PBEsol at r2SCAN's lattice gives the Ti-P pair (Ti$_\text{Si}$–P$_\text{C}$) in 4H-silicon carbide (4H structure, charge state 0, defect slightly distorted from C_3v to Cs) a mean P–Si distance (defect P to 3 Si neighbours) of 2.162 Å.